First-principles data

Sr3Fe2GaO9 [P-3m1], Zn substituting for Fe, 1 in 6
functional: DFT-HSE06
density of states within about 0.4 eV of the Fermi level: 0.056 states/eV per atom
spin polarisation near the Fermi level: 5.74 %
net spin moment of the cell: 15 μB
largest spin moment on one atom: 2.964 μB

Zr6PdSn2 [P31m, #157], indium dopant on a tin site (In(Sn)), on 1 of 6 sublattice sites
functional: HISS
density of states within about 0.4 eV of the Fermi level: 0.613 states/eV per atom

VTc [Pm-3m, #221]
functional: DFT-HSE06
calculated band gap: 0.00 eV

BaVAsO6 [P312, #149]
functional: SevenNet-0 (machine-learned potential)
remark: without LO-TO splitting
top optical phonon: 659 cm⁻¹